| Compound | Space group | Functional | Electron effective mass [electron masses] |
|---|---|---|---|
| trigonal O9Sb2Sr3Zn | P-3m1 | DFT (r2SCAN) | 0.25 |